Computed values

1. the reaction Ru(PhEt)(chd)* → Ru(chd)* + PhEt* on Ru(0001) precovered with 7.5 CO per nm², 1.59 nm² cell, PhEt: ethylbenzene, chd: 1,3-cyclohexadiene: harmonic transition-state theory on RPBE//rev-vdW-DF2 (remark: any barrier to entering the layer is left out; DFT didn't follow the whole path; the saddle is mainly another motion than the bond's breaking; may be too fast, as any rise to the separated fragments isn't counted) log10 of the reactive sticking probability at 300 °C, assuming no blocking by the layer -35.8
2. conversion of surface-bound (CH3)2NNH2 to surface-bound CH3N(CH2)NH2 and one H adatom on Mo(110) with acac preadsorbed at an areal density of 2.3 nm⁻², 1.75 nm² cell, acac: acetylacetonate: harmonic transition-state theory on rev-vdW-DF2 (remark: this method missed its lab check on clean surfaces' barriers; the layer has a lower arrangement that the search missed; any barrier to entering the layer is left out; may be too fast, as any rise to the separated fragments isn't counted) log10 of the reactive sticking probability at 300 °C, assuming no blocking by the layer 0.0